Calculated properties

[ωB97M-V/SMD//B3LYP-D4] aqueous cleavage of the Si-Si bond of SiH2(OH)-SiH2CH3 (a cluster model of carbon-doped silicon) by OH⁻, 1 M etchant, 3 more waters treated explicitly, associative channel (remark: this method missed its lab check; the change with temperature is unreliable): Gibbs free energy of activation ΔG‡ at 80 °C for the greatest climb from the reactants or any previously reached minimum = 56.2 kJ/mol, log10 k (Eyring, per bond, k in s⁻¹, 80 °C, 1 M etchant) = 4.5
[r²SCAN+rVV10] zinc blende AlN with Zn on 12.5% of the cation sites and Hf on 12.5% of the cation sites, stress-free, one quasi-random Al36Zn6Hf6N48 cell (remark: not checked against measurements): unit-cell dimension a = 4.462 Å
[HSE06 on r²SCAN geometries] amorphous In-Ga-Zn-O (In:Ga:Zn = 2:2:1), O atom (bonded to 1 In, 1 Ga and 1 Zn at 1.79 to 2.05 Å), pristine, quenched model 2 (remark: such values missed their lab check; a learned potential made the glass): ¹⁷O C_Q = 5.63 MHz
[DD-RSH-CAM] zinc-blende AlP [F-43m], Zr on Al's site (remark: a further charge may be stable; this method missed its lab check): most positive thermodynamically stable charge state = 1 e, minimum stable charge state = 0.00 e